Y on Ti's site in amorphous Ti42C17N41, mean over sites
functional: RPBE on r²SCAN geometries
remark: not checked against measurements; a learned potential made the glass; some hops end in hardly any well; sites were chosen for an easy hop of the host's atom
activation barrier for a jump into an adjacent vacant Ti site: 0.61 eV